dichromium tritelluride (Cr₂Te₃) (P-31c), (10-11)-oriented surface, top layer half a plane of Cr, then Te
functional: r²SCAN
displacement of surface chromium atoms away from the middle of the slab: -0.64 Å

V (Im-3m), (211) surface, ending in V over V
functional: r²SCAN
displacement of surface vanadium atoms away from the middle of the slab: -0.20 Å

GdRh3B2 (P6/mmm), (11-21) surface, ending in half a plane of Rh over GdRh2B2
functional: r²SCAN
displacement of surface rhodium atoms away from the middle of the slab: -0.34 Å

PdAsSe (P2₁3), (210)-oriented surface, top layer As, then As and 2 Pd
functional: r²SCAN
displacement of surface arsenic atoms away from the middle of the slab: -0.30 Å

Ti₂Sc (Cmcm), (110)-oriented surface, top layer Ti, then Sc
functional: r²SCAN
displacement of surface titanium atoms away from the middle of the slab: -0.13 Å

Ir₂RuBa₄O₁₀ (Cmc2₁), (010)-oriented surface, top layer 2 O, then 2 Ba and RuIrO₂
functional: r²SCAN
displacement of surface oxygen atoms away from the middle of the slab: -0.02 Å

Zn₃MgS₄ (I-42m), (102)-oriented surface, top layer Zn3MgS4, then Zn3MgS4
functional: r²SCAN
displacement of surface sulfur atoms away from the middle of the slab: 0.12 Å
displacement of surface magnesium atoms away from the middle of the slab: -0.33 Å
displacement of surface zinc atoms away from the middle of the slab: -0.44 Å

layered perovskite Ti₃La₂Li₂O₁₀, (001)-oriented surface, top layer half a plane of Li, then O
functional: r²SCAN
displacement of surface lithium atoms away from the middle of the slab: -0.50 Å

Bi3InS6 (Cmc21), (110) surface, ending in S over Bi
functional: r2SCAN+rVV10
displacement of surface sulfur atoms away from the middle of the slab: 0.13 Å

WYN₃ (C2/c), (110)-oriented surface, top layer half a plane of N, then Y
functional: r²SCAN
displacement of surface nitrogen atoms away from the middle of the slab: -0.12 Å

Sn₃Eu (Pm-3m), (100)-oriented surface, top layer half a plane of EuSn, then 2 Sn
functional: r²SCAN
displacement of surface europium atoms away from the middle of the slab: -0.29 Å
displacement of surface tin atoms away from the middle of the slab: -0.37 Å

C49 titanium digermanide, (001)-oriented surface, top layer TiGe₂, then TiGe₂
functional: r²SCAN
displacement of surface titanium atoms away from the middle of the slab: -0.19 Å
displacement of surface germanium atoms away from the middle of the slab: 0.10 Å

ZnCa₂AsN (P2₁/m), (001)-oriented surface, top layer Ca, then As
functional: r²SCAN
displacement of surface calcium atoms away from the middle of the slab: -0.16 Å

alpha-magnesium orthogermanate, (100)-oriented surface, top layer Mg, then 2 O
functional: r²SCAN
displacement of surface magnesium atoms away from the middle of the slab: -0.39 Å

Be₂CaAs₂ (P-3m1), (10-12)-oriented surface, top layer As, then Be
functional: r²SCAN
displacement of surface arsenic atoms away from the middle of the slab: 0.01 Å

Zn₄P₆S₁₈ (C2/m), (111)-oriented surface, top layer half a plane of S, then S (out of ZnS), Zn (out of ZnS), PS, half a plane of S and S
functional: r2SCAN+rVV10
displacement of surface sulfur atoms away from the middle of the slab: -0.06 Å